Task: estimate the LDA result for the neutral As self-interstitial (Asᵢ) in In₄Ga₃As₄Sb₃ [Cm, No. 8] (42-atom supercell, elemental reference states) (remark: doubtful: it includes the strain energy of another functional's geometry).
Answer: defect formation enthalpy ΔHf 2.35 eV

Task: estimate the r2SCAN+D3(BJ) result for the (010) face of Mg₅Rh₆Sn [Cmmm, No. 65] (6.6 Å slab) (remark: doubtful).
Answer: DOS within ~0.2 eV of EF 0.670 states/eV per atom

Q: What does HSE06 give for the (10-10) face of La₂Cu₃Ga₆ [P-62m, No. 189] (6.6 Å slab)?
A: The theoretical band gap is 0.00 eV.

Task: estimate the LDA result for a 2D sheet of YBiO₂I₂ [P4mm, No. 99] (1 ML) (remark: doubtful).
Answer: ionisation energy 6.35 eV

Q: What does HISS give for the (100) face of Zr₈Au [I4/mmm, No. 139] (9.5 Å slab) (remark: doubtful: it includes the strain energy of another functional's geometry)?
A: The surface energy per unit area is 1.90 J/m^2.

Task: estimate the HSE03 result for the (010) face of CsVCl₆ [C2/m, No. 12] (10.3 Å slab).
Answer: theoretical band gap 1.68 eV

Task: estimate the r2SCAN result for S at the O position (S_O) (site 3 of 3) in Y₂V₂O₇ [C2/m, No. 12] (1 out of 21).
Answer: net spin magnetisation per cell 6 μB and maximum local spin moment 1.238 μB

Q: What does HSE06 give for ordered Sc₂P₀.₅As₀.₅Bi [P2/m, No. 10]?
A: The DOS within ~0.4 eV of EF is 0.198 states/eV per atom.

Q: What does HSE06 give for the (100) face of LiSrBi [Pnma, No. 62] (4.0 Å slab)?
A: The EA is 1.75 eV.

Q: What does PET-OMAD-S (machine-learned potential) give for the (110) surface of Sr2Si [Pnma] (8.6 Å film)?
A: The surface energy per unit area is 0.55 J/m^2.

Q: What does r2SCAN give for the (100) face of Ni₄Cu₃ [I4/mmm, No. 139] (3.7 Å slab)?
A: The mean nearest-neighbor separation is 2.365 Å, the slab thickness d between the centres of the outermost atoms is 2.460 Å and the shortest nearest-neighbor distance is 2.254 Å.

Task: estimate the r2SCAN result for Hf at the Sc position (HfSc) (site 1 of 3) in Sc₅SiS₅ [C2/m, No. 12] (1 out of 20).
Answer: unit-cell edge length a 11.74 Å, b-axis lattice constant 5.238 Å, unit cell dimension c 7.423 Å, avg. dopant–NN distance (6 neighbors) 2.615 Å and relative change in mean atomic volume -0.404 %